Calculated properties

- TaWS2Se2 (Cm): PET-OMAD-S (machine-learned potential) (remark: doubtful: it includes the strain energy of another functional's geometry) E_form -0.86 eV per atom
- Sc₃In₂GaN₆ (#12): DFT (PBEsol) (remark: doubtful: it includes the strain energy of another functional's geometry) E_form -0.94 eV per atom